Simulation summary

Crystal, Symmetry, System, Method, Remark, Result
NaAcS2, I41/amd, -, r2SCAN+rVV10, -, net moment 0.00 μB/atom
LuScTe2, P-3m1, -, r2SCAN, -, density 7.38 g/cm³; energy above competing phases 13 meV/atom; cohesive energy 4.54 eV/atom; states at Fermi level 0.61 per eV per atom
Sc12Ni6Ge, Im-3, -, "Meep, on r2SCAN", -, wire-grid extinction ratio at 193 nm 9.7 dB; wire-grid transmittance at 193 nm 24 %
Ba2AgP, R-3m, -, r2SCAN+rVV10, -, volume 37.7 Å³/atom
Nb3MoB8, P6/mmm, -, r2SCAN, the magnetic order is undecided, largest atomic moment 0.32 μB; magnetisation 0.04 T; size of the spin polarisation at Fermi level 9 %; lead of parallel spins over the best other order 1 meV per magnetic atom
KSnAsTe, P4/mbm, -, r2SCAN+rVV10, -, density 4.78 g/cm³; energy above competing phases 95 meV/atom; cohesive energy 2.99 eV/atom
RbBaInMoO6, F-43m, -, r2SCANh, -, energy of formation -2.30 eV/atom
GdBiCr2O6, Pmn21, -, r2SCAN, -, energy of formation -2.49 eV/atom
Pd5Ga4O16, C2/m, -, r2SCAN, -, net moment 0.00 μB/atom
PdO2, P-3m1, "temperature: 300, bands: hse06, carriers: holes, doping: 20", phonons at Γ and the response to a field (r2SCAN+rVV10), -, "static permittivity, as AMSET was given it 13.7; polar phonon's effective energy 79 meV"
AlSi2S, P-3m1, temperature: 300, r2SCAN+D4, -, lattice thermal conductivity along c at 300 K by the Boltzmann equation in r2SCAN 2.57 W/(m K)
GdMnCu4 (311) surface, F-43m, -, r2SCAN, -, surface energy 1.44 J/m2
GaAlSe3, Cc, -, r2SCAN+rVV10, -, bulk modulus 37 GPa
Sr6La2Al4O15, Cc, -, HSE06, -, volume 14.1 Å³/atom
HfP2O7, P212121, -, r2SCAN, -, static permittivity 7.5
Ti2Zn2N, P-3m1, -, r2SCAN+D4, -, volume 13.2 Å³/atom
Si6AsH3, Cmc21, -, HSEsol, -, energy of formation 0.06 eV/atom
Ba2FeSbO6, Fm-3m, temperature: 300, Boltzmann equation in the hybrid HSE06, -, "mean width of the phonons, as a share of their frequency, at 300 K by the Boltzmann equation in HSE06 2.11 %; share of the lattice thermal conductivity that is tunnelling between modes at 300 K by the Boltzmann equation in HSE06 6.25 %"
WRuSi (112) surface, Pnma, -, r2SCAN, -, work function 4.72 eV
chalcopyrite CdSnAs2, I-42d, "temperature: 300, mass of: As, mass: 16.0", "Boltzmann equation in r2SCAN, with As's mass set to 16", without scattering by electrons, "lattice thermal conductivity along b at 300 K by the Boltzmann equation in r2SCAN, with one element's mass changed 11.11 W/(m K); lattice thermal conductivity along c at 300 K by the Boltzmann equation in r2SCAN, with one element's mass changed 11.14 W/(m K)"
MgCu3Zn2, P4/mmm, -, r2SCAN, -, density 7.17 g/cm³; cohesive energy 2.82 eV/atom; states at Fermi level 0.265 per eV per atom
TaOBr2, C2/m, -, r2SCAN+D4, -, energy of formation -1.81 eV/atom
NaAg7Ta8O24, R3, -, r2SCAN, -, bulk modulus 106 GPa
Ca3Pd3Al, Cmcm, -, r2SCAN, -, volume 22.3 Å³/atom